Calculated properties

According to r²SCAN, In replacing Ta in L12 TaRh3 [#221] (on 1 of 8 sublattice sites) has a density of states within about 0.4 eV of the Fermi energy of 0.625 states/eV per atom.
According to DFT-LDA, the (001) surface plane of β-rubidium silanide (d_slab = 13.2 Å) has an ionisation energy of 4.52 eV.
According to r2SCAN+SOC, the (101) surface plane of NbPt3Al2 [#123] (d_slab = 10.9 Å) has a density of states within about 0.2 eV of the Fermi energy of 0.414 states/eV per atom.
At the GGA-PBEsol level, a neutral Al vacancy (2-fold site) in BaPd2Al9 [#191] (24-atom supercell, referenced to the pure elements) shows a formation energy E_f of 0.43 eV.
According to GGA-PBEsol, the (100) surface plane of HfPd2Cu [#59] (d_slab = 9.1 Å) has a work function φ of 4.54 eV.
According to DFT-LDA, a neutral Ge interstitial in Sn2Si5C6Ge [#1] (28-atom supercell) has a density of states within about 0.4 eV of the Fermi energy of 0.131 states/eV per atom.
According to GGA-PBEsol, Hf4Ir4Co2Ni2AlGa3 [#42] has an average nearest-neighbor distance around Ga (CN = 8) of 2.674 Å.
According to HSE, the (110) surface of La2PdIn2 [C2/m] (11.2 Å film) has a calculated band gap of 0.00 eV.
At the SevenNet-0+D3(BJ) (machine-learned potential) level, Y2ScAg3S6 [#157] shows a ΔHf of -1.38 eV atom⁻¹.
According to r²SCAN, LaYCoIn [#36] has a volume per atom of 25.3 Å3/atom.
At the HSE level, F replacing O (next to 1 Ti and 2 V) in TiVO4 [#109] (on 1 of 24 sublattice sites) (remark: doubtful: it includes the strain energy of another functional's geometry) shows a ΔE_sub of -1.89 eV.
At the HSE level, Sc replacing Zr (site 1 of 3) in HfZr5N6 [#187] (on 1 of 20 sublattice sites) shows a density of states within about 0.4 eV of the Fermi energy of 0.201 states/eV per atom.
At the HSE level, the (001) surface plane of NaP (sodium monophosphide) [#19] (d_slab = 5.0 Å) shows a CBM depth below vacuum of 1.25 eV.
At the mBEEF level, RuIr3Si2 [#26] (remark: doubtful: it includes the strain energy of another functional's geometry) shows a ΔHf of -0.46 eV atom⁻¹.
According to GGA-PBEsol, Hf replacing Ta (site 2 of 2) in CaTa4O11 [#182] (on 1 of 8 sublattice sites) (remark: doubtful: the moment doesn't fit the electron count, so bands are partly filled on this k-mesh) has a total spin magnetic moment of the cell of 0.777 μB and a largest atomic spin magnetic moment of 0.085 μB.
At the rev-vdW-DF2 level, the (10-10) surface plane of Ag3CuIn3 [#194] (d_slab = 14.4 Å) (remark: doubtful: it includes the strain energy of another functional's geometry) shows a surface energy γ of 0.68 J/m2.
According to GGA-PBEsol, Si replacing Se (3-fold site) in Bi2Se3O10 [#15] (on 1 of 6 sublattice sites) has a ΔE_sub of -4.67 eV.
According to vdW-DF2, W replacing Nb in Sr3Nb4O12 [#204] (on 1 of 8 sublattice sites) has a density of states within about 0.4 eV of the Fermi energy of 0.234 states/eV per atom.
At the GGA-PBEsol level, Mn6Co5Ni [Immm] shows a ΔHf of 0.03 eV atom⁻¹.
At the GGA-PBEsol level, the (001) surface plane of CrB-type manganese monoboride (d_slab = 13.2 Å) shows a work function φ of 4.68 eV.
At the LDA+U level, the (110) surface plane of Cs2NaCrF6 [#225] (d_slab = 9.2 Å) shows an ionisation energy of 5.76 eV.
According to PET-OMat-S (machine-learned potential), the (11-20) surface plane of AuCrTe2 [#166] (d_slab = 9.9 Å) has a surface energy γ of 0.40 J/m2.
At the HSE level, Ba2Au [#140] shows a density of states within about 0.2 eV of the Fermi energy of 0.852 states/eV per atom.
At the optB88-vdW level, a neutral Al vacancy (site 2 of 4) in Ga4Al4N7P [#8] (32-atom supercell, referenced to the pure elements) (remark: doubtful: it includes the strain energy of another functional's geometry) shows a formation energy E_f of 2.56 eV.
According to r²SCAN, Pb replacing Ag in chalcopyrite silver aluminum sulfide (on 1 of 8 sublattice sites) has a ΔE_sub of 1.95 eV.
At the PBEsol+DMFT level, the (001) surface plane of Rh2Ni3 [#71] (d_slab = 12.8 Å) shows a long-time d-shell moment in the paramagnet (maximum over sites) of 0.582 μB, a highest instantaneous on-site magnetic moment of the d electrons of 1.264 μB and an effective mass enhancement of 1.889.
According to GGA-PBEsol, the (001) surface plane of Ta2WC3 [#139] (d_slab = 13.2 Å) has a work function φ of 3.96 eV.
According to r²SCAN, the (010) surface plane of ordered AgCl0.5Br0.5 [#42] (d_slab = 11.8 Å) has an ionisation energy of 6.40 eV.
According to HSE, Cu4Pd2AuSn [#38] has a density of states within about 0.4 eV of the Fermi energy of 0.281 states/eV per atom and a formation energy referenced to the P-6m2 phases of Cu6AuSn and Pd6AuSn of -93.86 meV atom⁻¹.
According to r2SCAN+SOC, Ge replacing Al in BaCuZnAl [#160] (on 1 of 8 sublattice sites) (remark: doubtful: it includes the strain energy of another functional's geometry) has a ΔE_sub of -0.08 eV.
According to r²SCAN, ordered TiSi1.25Ge0.75 [#8] has a ΘD (elastic) of 595.0 K.
According to MACE-MPA-0 (machine-learned potential), Ti2ZnSn [#139] (remark: without LO-TO splitting) has an ω_max(Γ) of 244 cm⁻¹.